Simulation summary

silanol-terminated SiO₂ (α-cristobalite, (101) face) with 4.9 single ≡Si–OH sites per nm², C atom (in C7H9Ru; bonded to H, 2 C and Ru; one of 4 alike) of the adsorbed product of the step O-H* + Ru(EtCp)(dmpd) → O-Ru(EtCp)* + Hdmpd (dmpd = 2,4-dimethylpentadienyl), θ = 0.61 nm⁻² by r2SCAN ΔSCF on r2SCAN+rVV10 geometries (remark: not checked against measurements; the product may have lower forms) => core-level C 1s binding-energy shift (relative to C bonded to H, 2 C and Ru in gaseous Ru(EtCp)(dmpd), 1.42, 1.43 and 2.20 Å from its heavy neighbours) 0.53 eV, initial-state part of the C 1s shift (relative to C bonded to H, 2 C and Ru in gaseous Ru(EtCp)(dmpd), 1.42, 1.43 and 2.20 Å from its heavy neighbours) 0.78 eV, final-state (screening) part of the C 1s shift (relative to C bonded to H, 2 C and Ru in gaseous Ru(EtCp)(dmpd), 1.42, 1.43 and 2.20 Å from its heavy neighbours) -0.25 eV
Ru(0001), with a quarter layer of O in hcp hollows (2×2), C atom (bonded to H, O and 2 C) of intact adsorbed AlMe2(OiPr), coverage 0.99 per nm² by PBEsol ΔSCF on r2SCAN+rVV10 geometries (remark: not checked against measurements) => core-level C 1s binding-energy shift (relative to C bonded to H, O and 2 C in gaseous AlMe2(OiPr), after adding the adsorbate-free surface's work function) -1.15 eV